DFT results

1. MgPtF6 (space group C2/m): r2SCAN+rVV10 single-crystal elastic constant C11 160 GPa, single-crystal elastic constant C12 9.5 GPa, single-crystal elastic constant C13 92.3 GPa, single-crystal elastic constant C22 46.2 GPa, single-crystal elastic constant C23 12.9 GPa, single-crystal elastic constant C33 142 GPa